formula	space group	system	functional	net spin on the atom (in its Voronoi cell) [electrons]
diamond cubic silicon	#227	complex formed by carbon at a substitutional site and a cobalt interstitial defect, charge 0, spin 1/2, about C2v symmetry, nucleus: Si with 4 Si at 2.35 to 2.36 Å, 4.56 Å from the atom with the most spin, mean of 4 alike	r2SCAN on HSE06 geometries	0.012